## trigonal Sr2H3I (space group P-3m1, No. 164), uniaxial [1-100] strain of -2%
PBE results
volume: 19.9 Å³/atom

## tetragonal Pb2TiSnO6 (space group P4/mmm, No. 123), lattice fixed to that of Ca2TiSnO6
PBEsol results
hole mass (harmonic mean over directions): 0.442 m_e

## rhombohedral Mg2LaTaO6 (space group R-3, No. 148)
MS2 results
remark: doubtful
hole mass (harmonic mean over directions): 1.721 m_e

## TiCoGa5 (space group P4/mmm), +2% uniaxial strain along [001]
PBEsol results
density of states within about 0.2 eV of the Fermi level: 0.410 states/eV per atom